| Compound | Symmetry | Case | Theory | Result |
|---|---|---|---|---|
| yttrium iron germanide (YFe₄Ge₂) | #58 | (1 3 0) facet | DFT (r2SCAN) | surface energy per unit area 1.70 J/m2 |
| calcium pyrovanadate (Ca₂V₂O₇) | #2 | - | DFT (r2SCAN) | ρ 3.38 g/cm^3; energy above the convex hull of competing phases -46 meV per atom; energy of cohesion 6.05 eV atom⁻¹ |
| calcium palladium germanide (CaPd₂Ge₂) | #139 | (1 0 3) facet | DFT (r2SCAN) | r²SCAN adsorption energy of H 0.03 eV; ΔE_ads(CO) at the r²SCAN level -0.781 eV; r2SCAN adsorption energy of H relative to that of CO 0.81 eV |
| Na₂BSO₄F₃ | #2 | - | r2SCAN+rVV10 | volume 11.4 Å^3/atom |